DFT results

## CuInAl4Se8 in C2
r²SCAN results
closest Al–Se contact distance: 2.36 Å
closest Cu–Se contact distance: 2.44 Å
closest In–Se contact distance: 2.60 Å